Computed values

Compound & Space group & Case & Theory & Calculated band gap [eV] & expt. \\
\hline
NaBr & Fm-3m & keeping the NaCl lattice & GW (G0W0@PBE) & 7.20 & unstrained NaBr (rock-salt, Fm-3m): band gap 7.5 eV (approximate) \\
Nb8C3N5 & Amm2 & +2.25% uniaxial deformation along [010] & AM05 & 0.00 & - \\
Bi2O2Se & I4/mmm & -0.8% biaxial strain in the (001) plane & HSE06@PBE & 1.31 & - \\
PtSnS2Se2 & Pm & - & DFT-PBE & 0.25 & - \\
Ga2InAs2Sb & Imm2 & - & revPBE+D3(BJ) & 0.00 & - \\
CdCuMn2Sb2 & R3m & - & DFT-PBEsol & 0.00 & - \\
3C-SiC & - & +1.2% uniaxial deformation along [001] & GW (G0W0@LDA) & 2.19 & unstrained SiC (3C, zincblende, F-43m): band gap 2.4 eV (298 K) \\
ordered AlP0.5As0.5 & P3m1 & - & GW (G0W0@PBE) & 2.00 & - \\
Ge3Si & P3m1 & -0.75% biaxial strain in the (0001) plane & rev-vdW-DF2 & 0.23 & - \\
ordered Zr0.25Ti0.75N & Cmmm & -0.8% isotropic strain within the (001) plane & DFT (r2SCAN) & 0.00 & - \\
PtNi3Ge4 & Cmmm & - & DFT-PBE & 0.00 & - \\
SiGe2N4 & P2_1/m & +0.5% isotropic strain within the (001) plane & HSE06@PBE & 4.36 & - \\
AlScIn2N4 & P3m1 & keeping the In2GaAlN4 lattice & GW (G0W0@PBE) & 1.63 & - \\
scheelite-type NaO4I & I4_1/a & -1.5% isotropic strain within the (001) plane & DFT (LDA) & 1.74 & - \\
SbBN2 & R3m & - & RPBE & 0.00 & - \\
NbZrSrBaO6 & F-43m & - & DFT-PBE & 0.00 & - \\